DFT results

zinc dibromide (ZnBr₂) in No. 142; r2SCAN+rVV10 with HSE06 band edges (remark: only lower bounds); n type limit below conduction band: 0.38 eV